DFT results

With B2GP-PLYP-D3(BJ)//ωB97X-D3(BJ), we obtain for the gas-phase ion-pair formation e⁻ + Hguan → (CH3)2CHNHC(N(CH3)2)NC(CH3)2⁺ + H⁻ + e⁻ (parent molecule: N,N'-diisopropyl-N'',N''-dimethylguanidine) (remark: not checked against measurements) a thermochemical reaction threshold ΔE(0 K) of 7.36 eV. Calculations on the gas-phase DEA reaction SiHCl2Br + e⁻ → SiHClBr⁻ + Cl with B2GP-PLYP-D3(BJ)//ωB97X-D3(BJ) (remark: not checked against measurements) yield a thermochemical reaction threshold ΔE(0 K) of 2.23 eV. With CCSD(T)//ωB97X-D3(BJ), we obtain for the polar dissociation of an isolated WH2Cl2 molecule to WHCl2⁺ and H⁻ by electron impact (remark: not checked against measurements) a thermochemical reaction threshold ΔE(0 K) of 10.25 eV. With r²SCAN-D4//ωB97X-D3(BJ), we obtain for the gas-phase ion-pair formation e⁻ + ZrCpF2 → ZrCpF⁺ + F⁻ + e⁻ (remark: not checked against measurements) a thermochemical reaction threshold ΔE(0 K) of 9.56 eV. With CCSD(T)//ωB97X-D3(BJ), we obtain for the gas-phase dissociative ionization e⁻ + SnMe2F2 → SnMeF2 + CH3⁺ + 2 e⁻ (remark: not checked against measurements) a thermochemical reaction threshold ΔE(0 K) of 12.80 eV. Calculations on the process ReO(g) + e⁻ → Re⁺(g) + O(g) + 2e⁻ with r²SCAN-D4//ωB97X-D3(BJ) (remark: not checked against measurements; a ground state's spin is unsure; lacks the spin-orbit correction) yield a thermochemical reaction threshold ΔE(0 K) of 12.83 eV. With PBE0-D3(BJ)//ωB97X-D3(BJ), we obtain for the gas-phase ion-pair formation e⁻ + BH(NMe2) → B(NMe2)⁺ + H⁻ + e⁻ (remark: not checked against measurements) a thermochemical reaction threshold ΔE(0 K) of 10.71 eV. With B2GP-PLYP-D3(BJ)//ωB97X-D3(BJ), we obtain for the dissociation of an isolated SiFCl molecule into SiF and Cl⁻ upon capture of a free electron (remark: not checked against measurements) a thermochemical reaction threshold ΔE(0 K) of 1.07 eV. With B2GP-PLYP-D3(BJ)//ωB97X-D3(BJ), we obtain for the gas-phase electron-impact dissociative ionization e + RuCl2Br2 → RuClBr2⁺ + Cl + 2e (remark: not checked against measurements; a ground state's spin is unsure) a thermochemical reaction threshold ΔE(0 K) of 11.67 eV. With r²SCAN-D4//ωB97X-D3(BJ), we obtain for the electron-induced ion-pair dissociation of gaseous Ni(CO)3(PH3) into PH3⁺ and Ni(CO)3⁻ (remark: not checked against measurements) a thermochemical reaction threshold ΔE(0 K) of 9.33 eV. With ωB97M-V//ωB97X-D3(BJ), we obtain for the gas-phase ion-pair formation e⁻ + HfI(NMe2)2 → Hf(NMe2)2⁺ + I⁻ + e⁻ (remark: not checked against measurements) a thermochemical reaction threshold ΔE(0 K) of 6.54 eV. Calculations on OH⁻ formation from gaseous MgH(OH) by electron-induced ion-pair dissociation, leaving MgH⁺ with B2GP-PLYP-D3(BJ)//ωB97X-D3(BJ) (remark: not checked against measurements) yield a thermochemical reaction threshold ΔE(0 K) of 9.96 eV. Calculations on the gas-phase dissociative ionization e⁻ + GaMe2(NH3) → GaMe(NH3)⁺ + CH3 + 2 e⁻ with PBE0-D3(BJ)//ωB97X-D3(BJ) (remark: not checked against measurements) yield a thermochemical reaction threshold ΔE(0 K) of 8.22 eV. With B2GP-PLYP-D3(BJ)//ωB97X-D3(BJ), we obtain for the polar dissociation of an isolated BCl2(NCO) molecule to BCl(NCO)⁺ and Cl⁻ by electron impact (remark: not checked against measurements) a thermochemical reaction threshold ΔE(0 K) of 8.39 eV. Calculations on the gas-phase dissociative ionization e⁻ + (SiMe2O)3 → C5H15O3Si3 (SMILES C[Si]1O[Si](C)(C)O[Si](C)(C)O1) + CH3⁺ + 2 e⁻ (parent molecule: hexamethylcyclotrisiloxane) with B2GP-PLYP-D3(BJ)//ωB97X-D3(BJ) (remark: not checked against measurements) yield a thermochemical reaction threshold ΔE(0 K) of 13.79 eV. With ωB97M-V//ωB97X-D3(BJ), we obtain for the gas-phase dissociative ionization e⁻ + SnMe(NH2) → Sn(NH2)⁺ + CH3 + 2 e⁻ (remark: not checked against measurements) a thermochemical reaction threshold ΔE(0 K) of 9.05 eV. With PBE0-D3(BJ)//ωB97X-D3(BJ), we obtain for the gas-phase electron-impact dissociative ionization e + BF2(OH2) → BF(OH2)⁺ + F + 2e (remark: not checked against measurements) a thermochemical reaction threshold ΔE(0 K) of 12.93 eV. Calculations on the gas-phase ion-pair formation e⁻ + GaCpMe → GaMe⁺ + Cp⁻ + e⁻ with ωB97M-V//ωB97X-D3(BJ) (remark: not checked against measurements) yield a thermochemical reaction threshold ΔE(0 K) of 7.20 eV. Calculations on the gas-phase dissociative ionization e⁻ + BCl(NMe3) → B(NMe3)⁺ + Cl + 2 e⁻ with r²SCAN-D4//ωB97X-D3(BJ) (remark: not checked against measurements) yield a thermochemical reaction threshold ΔE(0 K) of 10.22 eV. With r²SCAN-D4//ωB97X-D3(BJ), we obtain for dissociative electron attachment to gas-phase InO producing In⁻ and O (remark: not checked against measurements; an atom's spin-orbit lowering may be too small) a thermochemical reaction threshold ΔE(0 K) of 3.03 eV. With ωB97M-V//ωB97X-D3(BJ), we obtain for the gas-phase dissociative electron attachment e⁻ + Ni(CO)2(PH3) → Ni(CO)2⁻ + PH3 (remark: not checked against measurements; the double hybrid and the other functionals disagree) a thermochemical reaction threshold ΔE(0 K) of 0.62 eV. Calculations on the dissociation of an isolated OsCl4 molecule into OsCl3 and Cl⁻ upon capture of a free electron with CCSD(T)//ωB97X-D3(BJ) (remark: not checked against measurements; a ground state's spin is unsure) yield a thermochemical reaction threshold ΔE(0 K) of -0.81 eV. With B2GP-PLYP-D3(BJ)//ωB97X-D3(BJ), we obtain for the gas-phase dissociative electron attachment e⁻ + n-C4F9 → 1-C4F8⁻ + F (parent molecule: nonafluorobutyl radical) (remark: not checked against measurements) a thermochemical reaction threshold ΔE(0 K) of 2.02 eV. Calculations on the gas-phase ion-pair formation e⁻ + Nb(NtBu)Cl3 → Nb(NtBu)Cl2⁺ + Cl⁻ + e⁻ with r²SCAN-D4//ωB97X-D3(BJ) (remark: not checked against measurements) yield a thermochemical reaction threshold ΔE(0 K) of 8.58 eV.